Calculated properties

Compound	Space group	Method	Enthalpy of formation [eV per atom]
Ba3Co(CN)3	P6_3/m, hexagonal	r2SCAN meta-GGA	-0.73
Rb2PoBr6	I4/m	r2SCAN+rVV10	-1.26
Ba4SbS2	Cmcm, orthorhombic	r2SCAN+rVV10	-1.83
MnFeIrGe	Pmn2_1, orthorhombic	r2SCAN meta-GGA	-0.19
Ba3HfNb4O15	P4bm, tetragonal	r2SCAN meta-GGA	-3.22
SrIrIn3	Pnma	r2SCAN meta-GGA	-0.48
RbNiRu2O8	C2/m	r2SCAN+U	-1.16
EuAl2	Fd-3m	r2SCAN meta-GGA	-0.44
Ba4Ag3Ga	Pmm2, orthorhombic	r2SCAN meta-GGA	-0.29
YNi2In	P6_3/mmc, hexagonal	r2SCAN meta-GGA	-0.40
Ag4Br3Cl	Pmmn	r2SCAN+rVV10	-0.43
Mn4AlSiC2	P-6m2, hexagonal	r2SCAN meta-GGA	-0.15